First-principles data

r2SCAN shifted to the HSE06 gap+SOC run on Ra2Ca2Bi2O (I4/mmm) finished: calculated absorption onset relative to the band gap = 0.01 eV, direct optical absorption onset E_onset at 10 μm⁻¹ = 1.97 eV, 589 nm absorption coefficient due to k-conserving transitions = 12 per μm, ideal solar cell efficiency for a 0.5 μm thick absorber with direct absorption only = 6.3 %
r2SCAN+U run on VSbO2Br (P21/m) finished: m_e* = 1.20 m₀
DFT-r2SCAN run on SrNi₄Au₈ (I4/mmm, no. 139) finished: calculated E_g^SOC = 0.00 eV
DFT-r2SCAN run on AlTiN₂ (P4/mmm, no. 123) finished: real dielectric function ε_1(633 nm) = -2.2, ε″(633 nm) = 0.71